Simulation summary

| Crystal | Case | Functional | Remark | Result |
|---|---|---|---|---|
| the reaction NH3* → NH2* + H* on Ru(0001) precovered with 1.9 Me-amd per nm² | 1.59 nm² cell, Me-amd: N,N'-dimethylacetamidinate | harmonic transition-state theory on optB88-vdW//rev-vdW-DF2 | the same calculation in rev-vdW-DF2 missed its lab check on clean surfaces' barriers | log10 of the rate constant of the forward reaction in s⁻¹ at 200 °C 0.9; log10 of the rate constant of the forward reaction in s⁻¹ at 300 °C 2.8; log10 of the rate constant of the forward reaction in s⁻¹ at 400 °C 4.2; log₁₀(k_−1/s⁻¹), reverse step, per site with θ = 1 for each reacting adsorbate, T = 300 °C 0.7 |
| the reaction RuO4* → RuO3* + O* on Ru/Si-terminated CsCl-type RuSi(110) precovered with 6.2 Cl per nm² | 0.97 nm² cell | harmonic transition-state theory on r2SCAN+rVV10//rev-vdW-DF2 | the same calculation in rev-vdW-DF2 missed its lab check on clean surfaces' barriers; the surface itself rearranges; the layer rearranges into a higher form than its reference, and a lower one may exist; the saddle has no imaginary mode on a rigid slab; the search may have missed a lower arrangement of the layer; may be too fast, as any rise to the separated fragments isn't counted | log10 of the rate constant of the forward reaction in s⁻¹ at 200 °C 10.4; log10 of the rate constant of the forward reaction in s⁻¹ at 300 °C 10.8; log10 of the rate constant of the forward reaction in s⁻¹ at 400 °C 11.2 |
| elementary step Ti(CH3)Cl3(ads) + Al(ads) → Ti(CH3)Cl2(ads) + AlCl(ads) on the Al-terminated (110) surface of Al3Ti | - | harmonic transition-state theory on r2SCAN+rVV10//rev-vdW-DF2 | the same calculation in rev-vdW-DF2 missed its lab check on barriers | log10 k_fwd (s⁻¹ per site, unit coverages) at 200 °C 4.5; log10 k_fwd (s⁻¹ per site, unit coverages) at 300 °C 6.0; log10 k_fwd (s⁻¹ per site, unit coverages) at 400 °C 7.1 |
| reaction Ir(C2H4)2(acac)* → Ir(C2H4)(acac)* + C2H4* on Ir(111) precovered with 7.4 Si per nm² | 1.61 nm² cell, acac: acetylacetonate | harmonic transition-state theory on optB88-vdW//rev-vdW-DF2 | the same calculation in rev-vdW-DF2 missed its lab check on clean surfaces' barriers; the surface itself rearranges; may be too fast, as any rise to the separated fragments isn't counted | log10 of the rate constant of the forward reaction in s⁻¹ at 200 °C 2.0; log10 of the rate constant of the forward reaction in s⁻¹ at 300 °C 4.0; log10 of the rate constant of the forward reaction in s⁻¹ at 400 °C 5.4; log10 of the reactive sticking probability at 300 °C 0.0 |
| reaction Al(dmap)Cl* → AlCl* + dmap* on Al/Cu-terminated θ-CuAl2(101) | dmap: 1-dimethylamino-2-propoxide | harmonic transition-state theory on optB88-vdW//rev-vdW-DF2 | the same calculation in rev-vdW-DF2 missed its lab check on barriers | log10 of the rate constant of the forward reaction in s⁻¹ at 200 °C -0.8; log10 of the rate constant of the forward reaction in s⁻¹ at 300 °C 1.7; log10 of the rate constant of the forward reaction in s⁻¹ at 400 °C 3.5; log₁₀(k_−1/s⁻¹), reverse step, per site with θ = 1 for each reacting adsorbate, T = 300 °C 6.7 |
| cyclo[C(O)CH2CH2CCHCH2CH2CH]_ads → cyclo[C(O)CCH2CH2CHCCH2CH2]_ads + H_ads at the platinum (111) surface | - | harmonic transition-state theory on optB88-vdW//rev-vdW-DF2 | the same calculation in rev-vdW-DF2 missed its lab check on barriers | log10 of the rate constant of the forward reaction in s⁻¹ at 200 °C 7.5; log10 of the rate constant of the forward reaction in s⁻¹ at 300 °C 8.4; log10 of the rate constant of the forward reaction in s⁻¹ at 400 °C 9.1; log₁₀(k_−1/s⁻¹), reverse step, per site with θ = 1 for each reacting adsorbate, T = 300 °C 7.5 |
| Mo–ligand bond breaking in Mo(N(CH3)2)4* to form Mo(N(CH3)2)3* and N(CH3)2* on the Si-terminated Mo5Si3(110) slab | - | harmonic transition-state theory on rev-vdW-DF2 | this method missed its lab check on barriers; the barrier may be far too high, as the top wasn't joined to the reactant; no saddle, as the path falls straight to the products | log10 of the rate constant of the forward reaction in s⁻¹ at 200 °C 9.1; log10 of the rate constant of the forward reaction in s⁻¹ at 300 °C 9.6; log10 of the rate constant of the forward reaction in s⁻¹ at 400 °C 9.9; log₁₀(k_−1/s⁻¹), reverse step, per site with θ = 1 for each reacting adsorbate, T = 300 °C -4.4; log10 of the reactive sticking probability at 300 °C 0.0 |
| bond scission of adsorbed SiCl3CH3 that gives SiCl2CH3* and Cl* on cobalt (0001) | - | harmonic transition-state theory on rev-vdW-DF2 | this method missed its lab check on barriers; further bonds break past the saddle | log10 of the rate constant of the forward reaction in s⁻¹ at 200 °C 6.6; log10 of the rate constant of the forward reaction in s⁻¹ at 300 °C 7.6; log10 of the rate constant of the forward reaction in s⁻¹ at 400 °C 8.4; log₁₀(k_−1/s⁻¹), reverse step, per site with θ = 1 for each reacting adsorbate, T = 300 °C -5.7; log10 of the reactive sticking probability at 300 °C -4.5 |
| reaction Rh(cod)* + O* → Rh* + cyclo[CH(O)CH2CH2CHCHCH2CH2CH]* on Rh(100) | cod: 1,5-cyclooctadiene | harmonic transition-state theory on rev-vdW-DF2 | this method missed its lab check on barriers; the saddle is only one stage's, and another may be higher; DFT didn't follow the whole path | log10 k_fwd (s⁻¹ per site, unit coverages) at 200 °C -8.8; log10 k_fwd (s⁻¹ per site, unit coverages) at 300 °C -5.3; log10 k_fwd (s⁻¹ per site, unit coverages) at 400 °C -2.8; log₁₀(k_−1/s⁻¹), reverse step, per site with θ = 1 for each reacting adsorbate, T = 300 °C 2.3 |
| reaction NiCp(NO)* → Ni(NO)* + (Cp)* on Al/Ni-terminated NiAl(110) precovered with 2.1 CH3CH(CH2)CH3 per nm² | 0.94 nm² of surface per periodic cell | harmonic transition-state theory on rev-vdW-DF2 | this method missed its lab check on clean surfaces' barriers; a lower path may have been missed; DFT didn't follow the whole path; may be too fast, as any rise to the separated fragments isn't counted | log10 of the rate constant of the forward reaction in s⁻¹ at 200 °C -11.0; log10 of the rate constant of the forward reaction in s⁻¹ at 300 °C -6.7; log10 of the rate constant of the forward reaction in s⁻¹ at 400 °C -3.6; log₁₀ of the reaction probability per gas-surface collision at 300 °C, without blocking by the layer -4.5 |
| reaction Ta((CH3)3CN)(N(CH3)2)3(NH3)* → Ta((CH3)3CN)(N(CH3)2)2(NH3)* + N(CH3)2* on N-terminated ε-TaN(10-11) | - | harmonic transition-state theory on RPBE//rev-vdW-DF2 | a pose with a barely broken bond is lower | log10 of the rate constant of the forward reaction in s⁻¹ at 200 °C 13.0; log10 of the rate constant of the forward reaction in s⁻¹ at 300 °C 13.0; log10 of the rate constant of the forward reaction in s⁻¹ at 400 °C 12.9 |
| the reaction Pt(CH3C(O)CHC(CH2)O)(acac)* → Pt(acac)* + CH3C(O)CHC(CH2)O* on Si-terminated PtSi(011) (axes b < a < c) | acac: acetylacetonate | harmonic transition-state theory on RPBE//rev-vdW-DF2 | - | log10 of the rate constant of the forward reaction in s⁻¹ at 200 °C 10.1; log10 of the rate constant of the forward reaction in s⁻¹ at 300 °C 10.7; log10 of the rate constant of the forward reaction in s⁻¹ at 400 °C 11.0; log₁₀(k_−1/s⁻¹), reverse step, per site with θ = 1 for each reacting adsorbate, T = 300 °C 6.8 |
| the reaction Al(acac)(CH3)* → Al(acac)* + CH3* on Al/Cu-terminated η2-CuAl(001) (axes b < c < a) | acac: acetylacetonate | harmonic transition-state theory on rev-vdW-DF2 | this method missed its lab check on barriers; the barrier may be too low, as DFT didn't follow the whole path; a much lower path may exist | log10 of the rate constant of the forward reaction in s⁻¹ at 200 °C -5.0; log10 of the rate constant of the forward reaction in s⁻¹ at 300 °C -1.7; log10 of the rate constant of the forward reaction in s⁻¹ at 400 °C 0.6; log₁₀(k_−1/s⁻¹), reverse step, per site with θ = 1 for each reacting adsorbate, T = 300 °C 3.4 |
| the reaction SiH2OCH3* → CH3O* + SiH2* on Si-terminated HfSi(210) (axes b < c < a) | - | harmonic transition-state theory on optB88-vdW//rev-vdW-DF2 | the same calculation in rev-vdW-DF2 missed its lab check on barriers | log10 of the rate constant of the forward reaction in s⁻¹ at 200 °C 8.8; log10 of the rate constant of the forward reaction in s⁻¹ at 300 °C 9.7; log10 of the rate constant of the forward reaction in s⁻¹ at 400 °C 10.3; log₁₀(k_−1/s⁻¹), reverse step, per site with θ = 1 for each reacting adsorbate, T = 300 °C 7.0 |
| CH3NC(CH3)(O)NCH3(ads) → CH3NC(CH3)O(ads) + CH3N(ads) on Cu(111) | - | harmonic transition-state theory on RPBE//rev-vdW-DF2 | - | log10 of the rate constant of the forward reaction in s⁻¹ at 200 °C 10.7; log10 of the rate constant of the forward reaction in s⁻¹ at 300 °C 11.3; log10 of the rate constant of the forward reaction in s⁻¹ at 400 °C 11.6; log₁₀(k_−1/s⁻¹), reverse step, per site with θ = 1 for each reacting adsorbate, T = 300 °C -7.1 |
| CH3CH(CH3)OH* → CH3C(CH3)OH* + H* on Mo(110) precovered with 4.5 N(CH3)2/nm² | 1.12 nm² of surface per periodic cell | harmonic transition-state theory on r2SCAN+rVV10//rev-vdW-DF2 | the same calculation in rev-vdW-DF2 missed its lab check on clean surfaces' barriers; the layer rearranges into a higher form than its reference, and a lower one may exist; may be too fast, as any rise to the separated fragments isn't counted | log10 of the rate constant of the forward reaction in s⁻¹ at 200 °C -5.8; log10 of the rate constant of the forward reaction in s⁻¹ at 300 °C -2.9; log10 of the rate constant of the forward reaction in s⁻¹ at 400 °C -0.9; log₁₀ of the reaction probability per gas-surface collision at 300 °C, without blocking by the layer -15.8 |
| surface reaction MoOBr2_ads → MoOBr_ads + Br_ads on tetragonal MoSi2(110) terminated by both Mo and Si atoms | - | harmonic transition-state theory on optB88-vdW//rev-vdW-DF2 | the same calculation in rev-vdW-DF2 missed its lab check on barriers | log10 of the rate constant of the forward reaction in s⁻¹ at 200 °C 4.9; log10 of the rate constant of the forward reaction in s⁻¹ at 300 °C 6.4; log10 of the rate constant of the forward reaction in s⁻¹ at 400 °C 7.4; log₁₀(k_−1/s⁻¹), reverse step, per site with θ = 1 for each reacting adsorbate, T = 300 °C 7.1 |
| the reaction cyclo[C(CH3)CH2CH2CH2CH]* → cyclo[C(CH3)CH2CH2CHCH]* + H* on Hf/N-terminated HfN(100) | - | harmonic transition-state theory on rev-vdW-DF2 | this method missed its lab check on barriers | log10 of the rate constant of the forward reaction in s⁻¹ at 200 °C 5.5; log10 of the rate constant of the forward reaction in s⁻¹ at 300 °C 6.9; log10 of the rate constant of the forward reaction in s⁻¹ at 400 °C 7.8; log₁₀(k_−1/s⁻¹), reverse step, per site with θ = 1 for each reacting adsorbate, T = 300 °C 3.6; log10 of the reactive sticking probability at 300 °C -2.0 |
| the reaction Si2H6* → SiH3SiH2* + H* on Si-terminated TaSi2(10-12) precovered with 7.9 CH3O per nm² | 1.53 nm² cell | harmonic transition-state theory on RPBE//rev-vdW-DF2 | the surface itself rearranges; the layer rearranges into a lower form than its reference; an adsorbed state may be short-lived; it may split as it lands; the layer has a lower arrangement that the search missed; counts from the reactant's rearranged layer; the top may be too high, as its layer is in a higher form than the reactant's; the search may have missed a lower arrangement of the layer; may include a further rebuilding of the surface; the barrier may be far too high, as the top wasn't joined to the reactant; no saddle, as the path falls straight to the products; the reactant is unbound in this method, so this means little | log10 of the rate constant of the forward reaction in s⁻¹ at 200 °C -1.6; log10 of the rate constant of the forward reaction in s⁻¹ at 300 °C 0.4; log10 of the rate constant of the forward reaction in s⁻¹ at 400 °C 1.8 |
| the reaction Si3H8* → SiH3SiH2SiH2* + H* on Si-terminated Mo3Si(110) precovered with 5.9 I per nm² | 1.35 nm² cell | harmonic transition-state theory on RPBE//rev-vdW-DF2 | it may split as it lands; the barrier may be far too high, as the top wasn't joined to the reactant; getting through the layer probably has a higher barrier; no saddle, as the path falls straight to the products; the reactant is unbound in this method, so this means little | log10 of the rate constant of the forward reaction in s⁻¹ at 200 °C -6.0; log10 of the rate constant of the forward reaction in s⁻¹ at 300 °C -3.0; log10 of the rate constant of the forward reaction in s⁻¹ at 400 °C -0.9 |
| dissociation of adsorbed SiHCl3 into SiHCl2* and Cl* on Si-terminated CoSi2(111) bearing 3.4 acetylacetonate per nm² | 1.49 nm² cell, acac: acetylacetonate | harmonic transition-state theory on RPBE//rev-vdW-DF2 | the layer rearranges into a lower form than its reference; the layer has a lower arrangement that the search missed; the barrier may be too high, as the path starts above the reactants' lowest state; counts from the reactant's rearranged layer; the top may be too high, as its layer is in a higher form than the reactant's; the barrier may be too low, as DFT didn't follow the whole path; the reactant is unbound in this method, so this means little | log10 of the rate constant of the forward reaction in s⁻¹ at 200 °C -16.0; log10 of the rate constant of the forward reaction in s⁻¹ at 300 °C -10.9; log10 of the rate constant of the forward reaction in s⁻¹ at 400 °C -7.4 |
| Al(C2H5)F* → Al(C2H5)* + F* on Al/Ru-terminated RuAl(110) | - | harmonic transition-state theory on rev-vdW-DF2 | this method missed its lab check on barriers | log10 of the rate constant of the forward reaction in s⁻¹ at 200 °C 7.7; log10 of the rate constant of the forward reaction in s⁻¹ at 300 °C 8.7; log10 of the rate constant of the forward reaction in s⁻¹ at 400 °C 9.3; log₁₀(k_−1/s⁻¹), reverse step, per site with θ = 1 for each reacting adsorbate, T = 300 °C 12.9 |
| reaction Ni(EtCp)2* → Ni(EtCp)* + (EtCp)* on Ni/Si-terminated NiSi(111) precovered with 3.9 I per nm² | 1.54 nm² of surface per periodic cell | harmonic transition-state theory on RPBE//rev-vdW-DF2 | the barrier may be too high, as the path starts above the reactants' lowest state; may be too fast, as any rise to the separated fragments isn't counted; the reactant is unbound in this method, so this means little | log10 of the rate constant of the forward reaction in s⁻¹ at 200 °C -6.9; log10 of the rate constant of the forward reaction in s⁻¹ at 300 °C -3.5; log10 of the rate constant of the forward reaction in s⁻¹ at 400 °C -1.1 |
| the reaction AlF* + H* → Al* + HF* on Al-terminated Ni2Al3(10-11) | - | harmonic transition-state theory on rev-vdW-DF2 | this method missed its lab check on barriers; a lower path, on which other bonds change too, may exist | log10 k_fwd (s⁻¹ per site, unit coverages) at 200 °C -14.3; log10 k_fwd (s⁻¹ per site, unit coverages) at 300 °C -9.6; log10 k_fwd (s⁻¹ per site, unit coverages) at 400 °C -6.2; log₁₀(k_−1/s⁻¹), reverse step, per site with θ = 1 for each reacting adsorbate, T = 300 °C 7.6 |